First-principles data

1. bare Cu(111) versus methylated amorphous SiO2 (a model of SiOCH), with 2.8 Si-CH3 and 1.4 OH per nm², initial uptake of bis(ethylcyclopentadienyl)ruthenium after the inhibitor CF3COOH (100 Pa; a layer with a one-molecule gap in each cell wherever it stays), precursor at 10 Pa: transition-state theory on rev-vdW-DF2//r²SCAN+rVV10 (no better than guessing on published processes) (remark: this method missed its lab check on sticking probabilities; first steps on ideal surfaces, not a film's selectivity; one patch of a glass that a learned potential made; the slab may have a lower form; this approach missed its lab check on selectivity; uptake on Cu(111) is rough; uptake on SiOCH may be too high) log10(R_Cu(111)/R_SiOCH) for uptake at 250 °C 7.3